r²SCAN+rVV10 gives the reaction Si2H6(g) → Si2H5* + H* (dissociative adsorption) at neighbouring atoms of two dimers in one row (bare Ge and bare Ge) on clean Ge(001)-(2×1) surface (periodic surface cell, 2.56 nm²) a Si-Ge bond length of the newly formed bond in the product of 2.39 Å and a H-Ge bond length of the newly formed bond in the product of 1.55 Å.